ordered MgScIn0.5Ga0.5C2 (space group I-42m) | rSCAN (remark: doubtful: the cell and its end members may not have kept one structure) | mixing energy relative to MgScInC2 and MgScGaC2 in the P-4m2 structure 5.741 meV/atom